Within HSE06 hybrid DFT, a defect pair of Ca substituting for Ga and F in an interstitial position (Ca_Ga–F_i) in wurtzite GaN (P63mc, No. 186) (charge -1, spin 1/2, about C1 symmetry, nucleus: N with 3 Ga at 1.89 to 2.04 Å and 1 Ca at 2.40 Å, with the most spin) is found to have an isotropic hyperfine parameter A_iso of ¹⁴N of 26.6 MHz, a dipolar hyperfine coupling T of ¹⁴N (A∥ = A_iso + 2T) of 37.3 MHz, a quadrupolar coupling constant CQ for nitrogen-14 of 4.33 MHz, an EFG asymmetry parameter η of 0.22, a net spin within the atom's Voronoi cell of 0.791 electrons and a local s-channel spin population (PAW-sphere projection) of 0.020 electrons.

Pt substituting for Al (Pt_Al) in wurtzite AlN (P63mc, No. 186) (charge -2, spin 1/2, about C1 symmetry, nucleus: N with 3 Al at 1.80 to 1.84 Å and 1 Pt at 2.06 Å, 2.06 Å from the atom with the most spin) was studied in r2SCAN on HSE06 geometries (remark: in a test radical the isotropic part was over 25% off the all-electron value), where its isotropic hyperfine parameter A_iso of ¹⁴N equals 2.07 MHz and its dipolar hyperfine coupling T of ¹⁴N (A∥ = A_iso + 2T) equals 4.69 MHz.

Within r2SCAN on HSE06 geometries, a defect pair of O substituting for N and H in an interstitial position (O_N–H_i) in cubic BN (F-43m, No. 216) (charge +1, spin 1/2, about C3v symmetry, nucleus: N with 4 B at 1.51 to 1.57 Å, 2.05 Å from the atom with the most spin, mean of 3 alike) (remark: this charge is never the stable one; in a test radical the isotropic part was over 25% off the all-electron value) is found to have an isotropic hyperfine parameter A_iso of ¹⁴N of 3.98 MHz and a dipolar hyperfine coupling T of ¹⁴N (A∥ = A_iso + 2T) of 2.89 MHz.